First-principles data

a Ga dangling bond (backed by three N) near the interface of SiO2 on the polar faces of GaN, 0.7 Å into the GaN from interface 1, the Ga face, (0001), of GaN against SiO2, total charge 0, reaction: Ga• + H2S → Ga-SH + H
functional: HISS
remark: one path at one site in one model; the dangling bond's spin starts on another atom; the released atom ends up bonded, not free; not checked against measurements
initial-state energy relative to the isolated neutral dangling bond and gas-phase H2S: 0.21 eV
energy of the reaction-path end point relative to the neutral dangling bond and H2S at infinite separation: 0.86 eV